Computed values

## K₂ReN₃ (Cmcm, No. 63)
r²SCAN+SOC results
E_g (r2SCAN+SOC): 0.77 eV

## tetragonal SrC2 (I4/mmm)
r²SCAN+SOC results
E_g (r2SCAN+SOC): 2.00 eV

## LiMgBeH₅ (C2/c, No. 15)
r²SCAN+SOC results
E_g (r2SCAN+SOC): 4.36 eV

## ZrSnSe3S (Pmn21)
r²SCAN+SOC results
E_g (r2SCAN+SOC): 0.00 eV

## TlPbGaS3 (Cmcm)
r²SCAN+SOC results
E_g (r2SCAN+SOC): 1.10 eV

## C12H24N2O2 (P21/c)
r²SCAN+SOC results
E_g (r2SCAN+SOC): 5.25 eV

## Cs3RbMg2Br8 (P-3m1)
r²SCAN+SOC results
E_g (r2SCAN+SOC): 4.72 eV

## Cs₄PtS (P4/mmm, No. 123)
r²SCAN+SOC results
E_g (r2SCAN+SOC): 1.09 eV

## KLa₂GaO₅ (I4/mcm, No. 140)
r²SCAN+SOC results
E_g (r2SCAN+SOC): 4.07 eV

## C17H17O5P (P21)
r²SCAN+SOC results
E_g (r2SCAN+SOC): 2.12 eV

## Li₄FeH₆ (R3̄c, No. 167)
r²SCAN+SOC results
E_g (r2SCAN+SOC): 1.99 eV

## AcSbBr6 (C2/m)
r²SCAN+SOC results
E_g (r2SCAN+SOC): 2.68 eV

## ZnGa2Br8 (C2/m)
r²SCAN+SOC results
E_g (r2SCAN+SOC): 3.35 eV

## HfTiGe₂O₈ (I4̄m2, No. 119)
r²SCAN+SOC results
E_g (r2SCAN+SOC): 3.22 eV

## AgSbF4 (I41md)
r²SCAN+SOC results
E_g (r2SCAN+SOC): 2.66 eV

## C₆H₆N₄ (P2₁/c, No. 14)
r²SCAN+SOC results
E_g (r2SCAN+SOC): 3.85 eV

## Sr₄Sn₄O₁₁ (P1, No. 1)
r²SCAN+SOC results
E_g (r2SCAN+SOC): 1.47 eV

## CeAs₂O₆F₂ (P3̄m1, No. 164)
r²SCAN+SOC results
E_g (r2SCAN+SOC): 1.87 eV

## Tl₂ThAs₂O₆ (C2/m, No. 12)
r²SCAN+SOC results
E_g (r2SCAN+SOC): 2.67 eV

## Lu₂(CN₂)₃ (R32, No. 155)
r²SCAN+SOC results
E_g (r2SCAN+SOC): 4.02 eV

## YBrF₂ (R3̄m, No. 166)
r²SCAN+SOC results
E_g (r2SCAN+SOC): 5.28 eV

## C₆H₁₈ClN₃O₇S (P31c, No. 159)
r²SCAN+SOC results
E_g (r2SCAN+SOC): 5.69 eV

## C₂H₄N₂O₂ (P2₁/c, No. 14)
r²SCAN+SOC results
E_g (r2SCAN+SOC): 2.44 eV

## Li2ZrF6 (P-31m)
r²SCAN+SOC results
E_g (r2SCAN+SOC): 7.48 eV